Computed values

At the r2SCAN on r2SCAN+rVV10 geometries level, a surface Ir atom (bonded to 9 Ir, and to Cl of the adsorbate; level with the adsorbate-free surface's top heavy atom; one of 6 alike) beside reacted SOCl2 (split into OS (on Ir) and 2 × Cl (on Ir)) on adsorbate-free Ir (111) facet (surface coverage 0.98 nm⁻²) (remark: other products may be lower) shows a ground-state q_Bader(Ir) of 0.06 e, a Bader charge on core-ionised Ir, counting the hole's positive charge of -0.10 e and a full span of initial-state Ir 4f7/2 XPS shifts within the set of like atoms (highest − lowest) of 0.12 eV.